| crystal | symmetry | functional | magnetic moment per atom [μB/atom] |
|---|---|---|---|
| Tl2AlSe2Br | I-4m2 | r2SCAN+rVV10 | 0.00 |
| Cu2GaAl2 | P-3m1 | r2SCAN | 0.00 |
| MgScW3N6 | P-31m | r2SCAN | 0.00 |
| ScW2B4 | Immm | r2SCAN | 0.00 |